Calculations on Nb4VMo3Cr16 (P-43m) with DFT (r2SCAN) (remark: doubtful: the reference from which the result counts may be unsound) yield an E_f of 0.2 eV atom⁻¹.

Calculations on MgLaAu4Zn2 (R-3m) with PET-MAD-S 1.6 (machine-learned potential) yield an E_f of -0.6 eV atom⁻¹.

With MS-PBEl, we obtain for GaAl3BAs5 (R3m) (remark: doubtful: it includes the strain energy of another functional's geometry) an E_f of -0.3 eV atom⁻¹.

Calculations on cesium trifluoromethoxide (P21/c) with SevenNet-0 (machine-learned potential) yield an E_f of -2.0 eV atom⁻¹.

Calculations on NbW2MoS8 (Pm) with r2SCAN+D3(BJ) yield an E_f of -1.1 eV atom⁻¹.

With hybrid DFT (HSE06), we obtain for HfZrN (P3m1) (remark: doubtful: it includes the strain energy of another functional's geometry) an E_f of -1.3 eV atom⁻¹.

With PET-OMAD-S (machine-learned potential), we obtain for Pd2PtB2 (C2) an E_f of -0.2 eV atom⁻¹.

With DFT (PBEsol), we obtain for ordered Zr6IrTe1.5Se0.5 (P-6) an E_f of -0.8 eV atom⁻¹.

With hybrid DFT (HSE06), we obtain for Ti2NbMo5 (I4/mmm) (remark: doubtful: it includes the strain energy of another functional's geometry) an E_f of -0.1 eV atom⁻¹.

With WC, we obtain for AuCu2Zn (I-4m2) (remark: doubtful: it includes the strain energy of another functional's geometry) an E_f of -0.1 eV atom⁻¹.

Calculations on BaSr2Mg2In2 (R-3m) with PET-MAD-S 1.6 (machine-learned potential) yield an E_f of -0.4 eV atom⁻¹.

With PET-OMAD-S (machine-learned potential), we obtain for TiHfZrTaSe8 (P2/m) (remark: doubtful: it includes the strain energy of another functional's geometry) an E_f of -1.1 eV atom⁻¹.

With MACE-MPA-0+D3(BJ) (machine-learned potential), we obtain for Ca6SO2Cl6 (P-31m) an E_f of -2.7 eV atom⁻¹.

With r2SCAN+rVV10, we obtain for La3FeGa3Ge2 (P-62m) an E_f of -0.6 eV atom⁻¹.

With LAK, we obtain for AgInSeTe (Cc) (remark: doubtful: it includes the strain energy of another functional's geometry) an E_f of -0.5 eV atom⁻¹.

Calculations on RbNaTeBr6 (P312) with DFT (r2SCAN) (remark: doubtful: it includes the strain energy of another functional's geometry) yield an E_f of -1.2 eV atom⁻¹.

With PET-OMAD-S (machine-learned potential), we obtain for Ba2Au3Ge (Pmm2) an E_f of -0.6 eV atom⁻¹.

Calculations on In5Bi (R32) with hybrid DFT (HSE06) (remark: doubtful: it includes the strain energy of another functional's geometry) yield an E_f of 0.0 eV atom⁻¹.

With hybrid DFT (HSE06), we obtain for BaCu2P4 (Fddd) (remark: doubtful: it includes the strain energy of another functional's geometry) an E_f of -0.6 eV atom⁻¹.

Calculations on Co7Pd2Ni (P3m1) with vdW-DF (remark: doubtful: it includes the strain energy of another functional's geometry) yield an E_f of 0.1 eV atom⁻¹.

With DFT (PBEsol), we obtain for Sn3Sb2As (I4/mmm) an E_f of 0.0 eV atom⁻¹.

Calculations on Y2SiS (I41/amd) with hybrid DFT (HSE06) yield an E_f of -1.6 eV atom⁻¹.

In the lab, V2B3 (Cmcm) shows a formation enthalpy of -345.18 kJ/mol (298 K). Calculations on V2B3 (Cmcm) with DFT-LDA (remark: doubtful: it includes the strain energy of another functional's geometry) yield an E_f of -0.8 eV atom⁻¹.

With PET-OMat-S (machine-learned potential), we obtain for TiNi3Si4 (Pmc21) an E_f of -0.5 eV atom⁻¹.

With DFT-LDA, we obtain for TaNbN (Cm) (remark: doubtful: it includes the strain energy of another functional's geometry) an E_f of -1.2 eV atom⁻¹.

Calculations on Ta2Ti (P63/mmc) with DFT (r2SCAN) yield an E_f of 0.2 eV atom⁻¹.

With PBEsol+D3, we obtain for MgZn2N2 (P-3m1) (remark: doubtful: it includes the strain energy of another functional's geometry) an E_f of -0.5 eV atom⁻¹.

With hybrid DFT (HSE06), we obtain for Sr2Ag2ZrS5 (C2/m) an E_f of -1.5 eV atom⁻¹.

Calculations on La6RhCo2 (P-31m) with rMS-RPBEl (remark: doubtful: it includes the strain energy of another functional's geometry) yield an E_f of -0.2 eV atom⁻¹.

With MACE-MPA-0+D3(BJ) (machine-learned potential), we obtain for AgSeSTaO7 (Ama2) an E_f of -1.6 eV atom⁻¹.

Calculations on Y2Cu4AlGa3 (Amm2) with DFT (PBEsol) yield an E_f of -0.4 eV atom⁻¹.

Calculations on Ba2CaB2Se6 (C2/m) with DFT (r2SCAN) yield an E_f of -1.4 eV atom⁻¹.